Simulation summary

interstitial O in amorphous In-Ga-Zn oxide (In:Ga:Zn = 2:1:1), at a site where it rests at charge 0 as a peroxide ion, with O bonded to In at 2.25 Å, In at 2.34 Å, and O bonded to In at 2.23 Å, In at 2.29 Å, In at 2.30 Å | r²SCAN (remark: a learned potential made the glass; not checked against measurements, and a related check on crystals missed; a single hole may be bound too weakly; one site in one model; a lower form of another sort isn't counted) | effective U of the defect: -0.59 eV
monoclinic HfO2 (P21/c), Fe on Hf's site, net spin 6 μB at charge +2 and 5 μB at charge +1 | HSE (remark: the same atoms are lower as another defect; the spin is unsure; such energies were too low in their lab check) | vertical luminescence energy for conduction-band electron capture, initial defect charge +2: 4.24 eV
GaP, substitutional boron on the gallium site (BGa), neutral charge state, defect density 1×10²⁰ cm⁻³ | PBEsol (partly with r²SCAN force constants) + T-matrix and Boltzmann transport (remark: the same calculation in r2SCAN missed its lab check) | average defect scattering rate of 0.5 THz phonons from the force-constant difference alone: 0.0054 ns⁻¹ | average defect scattering rate of 1 THz phonons from the force-constant difference alone: 0.095 ns⁻¹ | average defect scattering rate of 1.5 THz phonons from the force-constant difference alone: 0.68 ns⁻¹ | average defect scattering rate of 2 THz phonons from the force-constant difference alone: 4.0 ns⁻¹ | average defect scattering rate of 3 THz phonons from the force-constant difference alone: 49 ns⁻¹
isolated Ne⁰–Zr⁰ atom pair, lowest state found, referenced to the free atoms | scalar-relativistic ωB97M-V (remark: not checked against measurements) | pair potential V(r) at r = 1.8 Å: 2.473 eV | pair potential V(r) at r = 2 Å: 1.139 eV | pair potential V(r) at r = 2.2 Å: 0.609 eV | pair potential V(r) at r = 2.4 Å: 0.362 eV | pair potential V(r) at r = 2.6 Å: 0.244 eV | pair potential V(r) at r = 2.8 Å: 0.174 eV
the gas-phase dissociative ionization e⁻ + Ru(C6H6)(C4H6) → Ru(C6H6)⁺ + 1,3-C4H6 + 2 e⁻, ligand: butadiene | PBE0-D3(BJ)//ωB97X-D3(BJ) (remark: not checked against measurements) | thermochemical threshold at 0 K: 9.75 eV
(111) face of bare copper, ordered monolayer of the sulfonic acid C12H26O3S (R-SO3H → RSO3* + ½ H2, R = dodecyl), packing density 4.55 molecules/nm², 1 per supercell | rev-vdW-DF2 (remark: this kind of calculation missed its lab check; such tilts were far too large) | θ_tilt of the chains (vs surface normal): 38 °
bare ruthenium(0001), reaction [C2H5S]* + HfCl4 → Cl* + [C2H5S]HfCl3 at a full inhibitor layer of diethyl disulfide (bound by Et2S2 → 2 C2H5S*; 2.5 per nm²), 1.57 nm² periodic slab, gas held at 10 Pa | transition-state theory on optB88-vdW//r²SCAN+rVV10 (remark: not checked against measurements; no saddle was found; the products lie above the transition state; with estimated vibrations) | log10 of the reaction probability per surface collision at 250 °C: -9.0
Al3Sc (Pm-3m), La on Sc's site, rich limits set by the pure elements or spontaneous vacancies, ignoring other compounds | optB86b-vdW on r²SCAN geometries (remark: not checked against measurements) | defect formation energy of dissolved La, Al-rich chemical potentials, bulk La reference: -0.73 eV | defect formation energy of dissolved La, Sc-rich chemical potentials, bulk La reference: 1.19 eV
bare W(110), surface W atom (bonded to 10 W, and to N of the adsorbate; level with the adsorbate-free surface's top heavy atom) beside intact adsorbed trisilylamine, coverage 0.88 per nm² | RPBE ΔSCF on r²SCAN+rVV10 geometries (remark: its lab check passed, but had no case like this; partly dissociated, with a bond stretched by over 18%; at best metastable, as a reacted form is lower) | Fermi-referenced W 4f7/2 XPS binding energy calibrated to a single measured peak: 31.30 eV | binding energy offset of the tungsten 4f7/2 photoemission peak from the substrate's own peak: -0.09 eV
the gas-phase reaction IrCp(C2H4)2 + H2 → IrH(C2H4)2 + CpH | PBE0-D3(BJ) (remark: not checked against measurements) | reaction enthalpy change, ΔH_rxn (298 K): 185.4 kJ/mol | entropy of reaction at 298 K and 1 bar: 75 J/(mol K)
gas-phase protolysis Pt(MeCp)(CH3)3 + HCOOH → Pt(HCOO)(MeCp)(CH3)2 + CH4 | ωB97X-D3(BJ) | singlet TS entropy with respect to the isolated reactants (step 2 of 2, 298 K, 1 bar): -178.1 J/(mol K) | ZPE correction to the TS enthalpy relative to the isolated reactants (singlet surface, step 2 of 2): -0.5 kJ/mol
clean (100) surface of TiN, reaction Mo(MeCp)(CO)2(NO) → O* + C8H7MoNO2* (Mo(MeCp)(CO)2(NO) = dicarbonyl(methylcyclopentadienyl)(nitrosyl)molybdenum), 1.16 nm² supercell | rev-vdW-DF2//r²SCAN+rVV10 (remark: not checked against measurements) | adsorbed-product state energy with respect to the isolated reactants (with annealing of the surface): -3.53 eV
gas-phase reaction CuMe → Cu + Me | r²SCAN-D4//PBE0-D3(BJ) | bond dissociation enthalpy at 298 K: 242.7 kJ/mol
isolated Mo⁰–W⁰ atom pair, lowest state found, impact parameter b = 0, vs. E_cm | scalar-relativistic r²SCAN (remark: not checked against measurements) | classical turning point at 300 eV: 0.936 angstrom | classical turning point at 1000 eV: 0.710 angstrom | classical turning point at 3000 eV: 0.523 angstrom
wurtzite AlN (P63mc), Ru on Al's site | DD-RSH-CAM (remark: less sure for a partly filled d or f shell) | ε(3+/2+) − E_v: 0.41 eV | E_c − ε(3+/2+): 5.98 eV | ε(2+/+) − E_v: 1.25 eV | E_c − ε(2+/+): 5.15 eV | ε(+/0) − E_v: 3.23 eV | E_c − ε(+/0): 3.17 eV
gas-phase dissociative electron attachment e⁻ + HfCpBr2 → HfCpBr⁻ + Br | B2GP-PLYP-D3(BJ)//ωB97X-D3(BJ) (remark: not checked against measurements) | thermochemical threshold at 0 K: 3.92 eV
α-Al2O3 (#167), substitutional hafnium on the aluminum site (HfAl), charge 0, spin 1/2, about C3 symmetry, nucleus: Al with 6 O at 1.82 to 1.99 Å, 2.91 Å from the atom with the most spin, mean of 3 alike | HSE (remark: the isotropic part lacks core polarization) | smallest-magnitude principal value of the ²⁷Al hyperfine tensor: 10.7 MHz | intermediate-magnitude principal value of the ²⁷Al hyperfine tensor: 10.9 MHz | principal ²⁷Al hyperfine coupling of largest magnitude: 12.2 MHz
bare Ta(110), ordered monolayer of the phosphonic acid C4H11O3P (R-PO(OH)2 → RPO3H* + ½ H2, R = butyl), 4.35 molecules per nm², 1 per cell | BEEF-vdW on rev-vdW-DF2 geometries (remark: this kind of calculation missed its lab check; such changes were mostly too negative) | work function shift relative to the uncoated surface: -2.43 eV
the reaction CHOH* → CH* + OH* on Si/Ti-terminated Ti5Si3(0001) | RPBE//rev-vdW-DF2 (remark: not checked against measurements; its magnetic state may differ from rev-vdW-DF2's; the program warned about an electronic state) | reaction energy with each species adsorbed separately: -2.20 eV
tetragonal ScCo2Si2 (#139), cell and coordinates from the r²SCAN meta-GGA | GGA-PBEsol | ballistic-limit conductance per cross-sectional area, current crossing the (001) plane: 0.643 ×10¹⁵ S/m² | ballistic-limit conductance per cross-sectional area, current crossing the (100) plane: 0.482 ×10¹⁵ S/m² | ballistic-limit conductance per cross-sectional area, current crossing the (110) plane: 0.467 ×10¹⁵ S/m² | ballistic-limit conductance per cross-sectional area, current crossing the (101) plane: 0.507 ×10¹⁵ S/m² | ballistic-limit conductance per cross-sectional area, current crossing the (111) plane: 0.492 ×10¹⁵ S/m²
3C-SiC, substitutional manganese on the silicon site (MnSi) | DD-RSH-CAM | nearest-neighbour Mn–C distance, charge state -2: 2.09 angstrom | off-center displacement of Mn (charge state -2): 0.00 angstrom
amorphous Si3N4 with 4.3 NH2 and 4.3 NH per nm², reaction [C4H10O3Si]H* + Hf(NMe2)4 → [C4H10O3Si]Hf(NMe2)3* + HNMe2 (Hf(NMe2)4 = tetrakis(dimethylamido)hafnium) at a full inhibitor layer of butyltrihydroxysilane (bound by Si(nBu)(OH)3 + NH2* → SiC4H11O3* + NH3; 3.4 per nm²), less one molecule per cell,, 1.16 nm² cell, gas at 10 Pa | transition-state theory on ωB97M-V//r²SCAN+rVV10 (remark: not checked against measurements; an unconfirmed saddle; its edge-sharing tetrahedra may be unusually reactive; one patch of a glass that a learned potential made; the reference layer relaxed to a lower form; the separated products may be too high; the slab has a lower form; with estimated vibrations) | log10 of the net rate per site in s⁻¹ at 150 °C, for this reaction in the absence of competing ones: 4.1 | log10 of the net rate per site in s⁻¹ at 250 °C, for this reaction in the absence of competing ones: 4.1 | log10 of the net rate per site in s⁻¹ at 350 °C, for this reaction in the absence of competing ones: 3.6
SiCl4 on Si(100)-(2×1) where every dimer carries one OH on one atom and one H on the other, the OH always on the same side of the row, not dissociated, surface concentration 0.85E14 cm-2 | HSE06-D3//r²SCAN+rVV10 (remark: not checked against measurements) | adsorption energy (negative if bound): -0.46 eV
monoclinic Ga2O3, substitutional carbon on the oxygen site (CO), O sublattice position coordinated by 3 Ga atoms, mean separation 1.91 Å, total spin magnetization 1 μB (charge state +3), 0 μB (charge state +2), metastable state of the +3 defect | HSE (remark: it has rearranged away from the named sites; one charge is never the lowest (negative U); such values missed their lab check) | emission linewidth at 0 K for electron capture by the +3 charge state: 0.58 eV
amorphous In-Ga-Zn-O (In:Ga:Zn = 1:3:6), Ga atom (bonded to 4 O; 3.54 Å from the defect) at an O vacancy holding two H (charge 0; as two H on metals; the missing O was bonded to 1 Ga and 3 Zn; nearest metals Zn at 2.0 Å, Zn at 2.1 Å, Ga at 2.6 Å, Zn at 2.8 Å and Zn at 3.3 Å) | r²SCAN (remark: such values missed their lab check; a learned potential made the glass) | NQCC C_Q for Ga-71: 15.8 MHz | electric-field-gradient (EFG) asymmetry η: 0.75
native copper oxide modeled as Cu2O(100) with 5.6 bridging OH nm⁻², reaction O-H* + HfCl4 → O-HfCl3* + HCl at a full inhibitor layer of bis(dimethylamino)dimethylsilane (bound by SiMe2(NMe2)2 + H* → SiC4H12N* + C2H7N; 1.4 per nm²), 1.43 nm² periodic slab, gas held at 10 Pa | transition-state theory on optB88-vdW//r²SCAN+rVV10 (remark: not checked against measurements; with estimated vibrations) | log10 of the net rate per site in s⁻¹ at 150 °C, for this reaction in the absence of competing ones: 0.5 | log10 of the net rate per site in s⁻¹ at 250 °C, for this reaction in the absence of competing ones: 2.8 | log10 of the net rate per site in s⁻¹ at 350 °C, for this reaction in the absence of competing ones: 2.8
gas-phase reaction TiCl4(py) → TiCl4 + pyridine, py: pyridine | a collision-limit estimate on r²SCAN-D4//PBE0-D3(BJ) (remark: not checked against measurements) | log10 of the upper-bound first-order rate constant (s⁻¹) in the high-pressure limit at 200 °C: 11.3 | log10 of the upper-bound first-order rate constant (s⁻¹) in the high-pressure limit at 300 °C: 12.5
monoclinic InGaZnO4 (#10), vacancy-lithium pair (VO–LiZn), Ga and Zn ordered in rows, charge 0, spin 1/2, on the O site with 3 In and 1 Zn at a mean 2.12 Å, about Cs symmetry, nucleus: In with 5 O at 2.13 to 2.19 Å, with the most spin | HSE (remark: this charge is never the stable one; the isotropic part lacks core polarization) | A(¹¹⁵In) principal value (smallest in magnitude): 1301 MHz | principal ¹¹⁵In hyperfine coupling constant of intermediate magnitude: 1302 MHz | largest-magnitude principal component of the indium-115 hyperfine interaction: 1410 MHz
B substituting for Si at the (211) twin boundary in C11b WSi2, substituting for Si 3.4 Å from the boundary plane, one solute atom per 0.85 nm² | r²SCAN (remark: not checked against measurements) | segregation energy relative to a substitutional site in bulk WSi2 (negative = favorable segregation): -0.12 eV
surface reaction Mo(NH2)F2(ads) → Mo(NH)F2(ads) + H(ads) on the Mo/N-terminated (001) plane of β-Mo2N | RPBE//rev-vdW-DF2 (remark: this method puts whole depositions too far uphill) | reaction energy with each species adsorbed separately: -0.09 eV
amorphous oxide of In and Ga in the atomic ratio 1:1, O atom (bonded to 2 In and 1 Ga; 2.88 Å from the defect) at interstitial H (charge -1; as H on metal; nearest metals In at 1.8 Å, Ga at 2.7 Å, In at 2.8 Å, Ga at 2.9 Å and Ga at 3.1 Å) | HSE06 on r²SCAN geometries (remark: such values missed their lab check; a learned potential made the glass; usually not the lowest form at this charge) | ¹⁷O quadrupolar coupling constant C_Q: 6.03 MHz
B20 CoSi (P213), In on Si's site | GGA-PBEsol (remark: not checked against measurements) | defect relaxation volume: 9.7 Å^3 | rate of change of formation energy with (001) in-plane biaxial tensile strain: -177 meV/% | strain derivative of the defect formation energy under uniaxial tension along [100]: -64 meV/%